Simulation summary

DFT-r2SCAN run on TlTi2(PO4)3 [R-3c] finished: hole effective mass in the ab plane = 2.5 mₑ, c-axis hole effective mass = 2.2 mₑ
DFT-r2SCAN run on trigonal BaAsTeO₆ [P312] finished: average volume of barium atoms by Bader partitioning = 26.2 Å^3, average volume of arsenic atoms by Bader partitioning = 6.2 Å^3, average volume of tellurium atoms by Bader partitioning = 12.0 Å^3, average volume of oxygen atoms by Bader partitioning = 15.5 Å^3
DFT-r2SCAN run on orthorhombic La₃Ru₂Ga₇ intermetallic [Cmmm] finished: ⟨ε2^inter⟩ (800–2500 nm) = 26
DFT-r2SCAN run on cubic LaGa intermetallic [Pm3̄m] finished: R at λ = 450 nm = 62 %, R at λ = 550 nm = 65 %, R at λ = 633 nm = 58 %, R at λ = 650 nm = 59 %